Computed values

monoclinic NaSbS2 (sodium antimony disulfide) (C2/c, monoclinic) / PBEsol / elastic Debye temperature θ_D: 249.4 K
monoclinic lanthanum aluminum selenide (LaAlSe2) (Cm, monoclinic) / PET-OMat-S (machine-learned potential) / elastic Debye temperature θ_D: 278.3 K
orthorhombic ordered Y2Te0.75Se0.25 (Amm2, orthorhombic) / r2SCAN / elastic Debye temperature θ_D: 263.6 K
KRhS2 (R3m) / PBEsol / elastic Debye temperature θ_D: 355.4 K
LiRhS2 (R-3m) / PBEsol / elastic Debye temperature θ_D: 351.0 K
Pb2Sn3O8 (C2/m) / PBEsol / elastic Debye temperature θ_D: 281.1 K
orthorhombic beryllium mercury zinc selenide (BeHgZn3Se5) (C222, orthorhombic), C2 configuration, 40% heteroatomic pairs / PET-OMat-S (machine-learned potential) / elastic Debye temperature θ_D: 249.0 K
NiAgCu6 (Pmm2) / PET-OMat-S (machine-learned potential) / elastic Debye temperature θ_D: 315.0 K
tetragonal intermetallic TaZnAl2 (I4/mmm, tetragonal) / r2SCAN / elastic Debye temperature θ_D: 455.0 K
monoclinic Be2Si2P3Bi (C2, monoclinic) / PBEsol / elastic Debye temperature θ_D: 458.8 K / direction-averaged hole mass m_h (harmonic mean): 0.364 m_e
monoclinic chromium niobium nitride (CrNbN2) (Cm, monoclinic) / MACE-MPA-0 (machine-learned potential) / elastic Debye temperature θ_D: 618.2 K
monoclinic KHSe (P2_1/m, monoclinic), with the lattice vectors of RbHSe / PBE0 / elastic Debye temperature θ_D: 134.4 K
Ba3Ag2Bi4 (C2/m) / PBEsol / elastic Debye temperature θ_D: 142.3 K
face-centered cubic nickel / LDA / elastic Debye temperature θ_D: 532.8 K [measured: Debye temperature 375 K (coarse-grained)]
Sc2InSe (R-3m) / PBEsol / elastic Debye temperature θ_D: 316.4 K
orthorhombic intermetallic ScCuGa2 (Cmcm, orthorhombic) / PBEsol / elastic Debye temperature θ_D: 400.5 K
InGaAl5P7 (R3m) / HSE06 / elastic Debye temperature θ_D: 482.6 K
ScCr5 (C2/m) / r2SCAN / elastic Debye temperature θ_D: 467.8 K
triclinic Cd2ZnC10N4O8H14Cl4 (P-1, triclinic) / HSE06 / elastic Debye temperature θ_D: 261.3 K
SiC (I-4) / r2SCAN / elastic Debye temperature θ_D: 1083 K [measured: SiC (3C, F-43m): Debye temperature 1200 K (quoted as acoustic-phonon Debye temperature, approximate)]
monoclinic zinc lead tin sulfide (ZnPb2SnS4) (C2/m, monoclinic) / PBEsol / elastic Debye temperature θ_D: 184.0 K
CrRh (Amm2) / r2SCAN / elastic Debye temperature θ_D: 479.9 K
orthorhombic B4N3P (Amm2, orthorhombic) / PET-OMAD-S (machine-learned potential) / elastic Debye temperature θ_D: 1371 K
tetragonal ordered Hf0.5Zr0.5B (P4/mmm, tetragonal) / PBEsol / elastic Debye temperature θ_D: 437.5 K